Simulation summary

compound; symmetry; system; functional; avg. surface energy γs [J/m^2]; average of the principal surface stresses (mean of both faces, tension positive) [N/m]
CaAu₄Si₂(001) slab; Cmmm, no. 65; terminated by Au₂Si₂ over CaAu₂ and, on the other side, terminated by CaAu₂ over Au₂Si₂; r²SCAN; 0.93; 2.5